Simulation summary

CdTe:N (F-43m, N_N = 4.5×10²⁰ cm⁻³, 3.12% of Te sites), non-SOC calculation, ordered array of charge-neutral dopants, undoped r2SCAN+rVV10 cell parameters by TASK on r2SCAN geometries (remark: not checked against measurements) => hole Fermi energy measured down from the top of the valence band 0.112 eV, energy difference between the conduction band edge and the Fermi level (E_c − E_F) 1.847 eV
heavily Be-doped Si3Ge (P-4m2) with 6.25% substitution on the Ge sublattice (7.5×10²⁰ cm⁻³), ordered alloy, periodic dopants in charge state q = 0, undoped lattice parameters from r2SCAN, w/o SOC by LAK on r2SCAN geometries (remark: not checked against measurements) => hole Fermi energy measured down from the top of the valence band 0.398 eV, energy difference between the conduction band edge and the Fermi level (E_c − E_F) 1.249 eV
Ge (Fd-3m) with Mg on 3.12% of the Ge sites (1.4×10²¹ cm⁻³), periodic array of neutral dopants, at the undoped r2SCAN lattice, no spin-orbit coupling, conduction band edge taken at L by r2SCAN (remark: not checked against measurements) => E_F depth below E_V (undoped host in the RBA, same hole density p) 0.729 eV, g(E_F) of the undoped host in the rigid-band model at equal hole concentration 6.9e+21 per eV per cm³
InAs (F-43m) with Hg on 3.12% of the In sites (5.6×10²⁰ cm⁻³), periodic array of neutral dopants, at the undoped r2SCAN+rVV10 lattice, no spin-orbit coupling by TASK on r2SCAN geometries (remark: not checked against measurements) => penetration of the Fermi level into the valence band of the impurity-free host with as many holes in a uniform negative background 0.187 eV